DFT results

Within harmonic transition-state theory on optB88-vdW//rev-vdW-DF2, the fragmentation of cyclo[C(CH₂CH₃)(SiH)CHCHCHCH] into ethylcyclopentadienyl and SiH (all species adsorbed) on the (011) plane of IrSi (Si termination, axes ordered b < a < c) (remark: the same calculation in rev-vdW-DF2 missed its lab check on barriers; no saddle, as the path falls straight to the products) is found to have a log10 k_f(200 °C) in s⁻¹ of 6.7, a log10 k_f(300 °C) in s⁻¹ of 7.8, a log10 k_f(400 °C) in s⁻¹ of 8.5 and a log10 of the reverse rate coefficient in s⁻¹ per surface site at 300 °C, for unit coverages of the reacting species of 8.1.